Calculated properties

## BaZn2Sb2 (space group P-3m1), (10-11) surface, 10.5 Å film
HSE12s results
remark: doubtful: this k-mesh is coarse for a metal
ionization potential: 3.93 eV

## ordered Rb0.8K0.2F (110) (space group No. 87), 12.4 Å slab
r2SCAN results
electron affinity: 0.33 eV

## Ba3SrSn2O8 (space group Amm2)
r2SCAN-L results
remark: doubtful: it includes the strain energy of another functional's geometry
formation energy: -2.55 eV/atom

## GaIn6P3As4 (space group No. 160), point defect Si(As) (site 4 of 4), 1 out of 16
HSE06 results
remark: doubtful
net spin moment of the cell: 0.000 μB
largest spin moment on one atom: 0.000 μB